Crystal & System & Functional & Computed band gap [eV] & lab value \\
\hline
cubic SnTe & (001) slab, 12.6 Å thick layer & HSEsol & 0.58 & bulk SnTe (Fm-3m): band gap 0.18 eV \\